1. BaMg2P2O8 (R-3): WC (remark: doubtful: it includes the strain energy of another functional's geometry) formation energy -2.78 eV/atom
2. Ba2Cu2CoO2Se2 (I4/mmm): r²SCAN (remark: doubtful: the run may have ended in a false, metastable or unconverged electronic or spin state; without LO-TO splitting) highest zone-center phonon 429 cm-1
3. FrInS2 (C2/c): PET-MAD-S 1.6+D3(BJ) (machine-learned potential) volume 35.1 Å³/atom
4. GaAsS3Se (P1): r²SCAN lattice constant a 5.684 Å, lattice constant b 5.796 Å, lattice constant c 6.079 Å, density 3.507 g/cm³, mean distance to the nearest neighbour 2.228 Å, mean distance from As to its 4 nearest neighbours 2.223 Å
5. Li2ZnGeTe4 (I-42m): HSE06 calculated band gap 1.21 eV
6. SrCaHf2O6 (Imm2): r²SCAN lattice constant a 5.761 Å, lattice constant b 8.043 Å, lattice constant c 5.728 Å, density 7.265 g/cm³, mean distance to the nearest neighbour 2.141 Å
7. LuAlWO6 (P312): mBEEF volume 11.5 Å³/atom
8. CoPtAl2 (P21): PBEsol volume 13.2 Å³/atom
9. Mg3VO4 (P2/c), (100) in-plane biaxial strain of -3.6%: r²SCAN0 calculated band gap 5.14 eV
10. ordered CdSe0.25Te0.75 (P3m1): PET-OMat-S (machine-learned potential) formation energy -0.49 eV/atom
11. BaCaBiTaO6 (R3): SOGGA11 mean electronic relative permittivity 5.142, long-wavelength refractive index (mean over directions) 2.268, birefringence (extraordinary less ordinary index) -0.064
12. LaCoP (I41md), (001) biaxial strain, ε∥ = +1.6%, ε⊥ = 0: HSE06 (remark: without LO-TO splitting) highest zone-center phonon 294 cm-1
13. KNaRb2Se2 (P4mm): PBEsol electron effective mass 0.27 m_e
14. YScCu2 (P4/mmm): PET-MAD-S 1.6 (machine-learned potential) elastic constant C44 33.52 GPa, Poisson's ratio (Hill average) 0.298, longitudinal speed of sound in a polycrystal 4.642 km/s, transverse speed of sound in a polycrystal 2.490 km/s, elastic Debye temperature 311.2 K
15. Pd3Zn (P-6m2), with the lattice vectors of Cu3Zn: HSE12s density of states within about 0.2 eV of the Fermi level 0.456 states/eV per atom, mean Fermi velocity 6.635 10⁵ m/s
16. chalcopyrite MgGeP2: SevenNet-0 (machine-learned potential) lowest optical phonon at the zone centre (negative if imaginary) 103.4 cm⁻¹
17. PdPtTe10 (P-1): PET-OMat-S (machine-learned potential) volume 29.9 Å³/atom
18. Hf2GaBi3 (P-4m2): PBEsol lowest optical phonon at the zone centre (negative if imaginary) 59.62 cm⁻¹
19. K2Cu2SeS (C2/m): r²SCAN+D4 electron effective mass 0.16 m_e
20. InGa2P2Sb (Imm2): PBEsol (remark: doubtful: the gap is so narrow that the bands may be crossed or inverted) calculated smallest direct gap 0.083 eV
21. YPdGa2 (R-3m): PBEsol resistivity times mean free path, ρλ (mean over directions) 14.01 10⁻¹⁶ Ω m², resistivity times mean free path, ρλ (in the basal plane) 11.13 10⁻¹⁶ Ω m², resistivity times mean free path, ρλ (along c) 29.05 10⁻¹⁶ Ω m², Poisson's ratio (Hill average) 0.321, longitudinal speed of sound in a polycrystal 4.470 km/s, transverse speed of sound in a polycrystal 2.297 km/s
22. Cs2TeN2 (R-3m): MS-PBEl volume 39.8 Å³/atom
23. CsCdP (P-6m2): v2-sregTM electron effective mass 0.07 m_e
24. Ga4AlP4As (Imm2): PBEsol static dielectric constant 12.7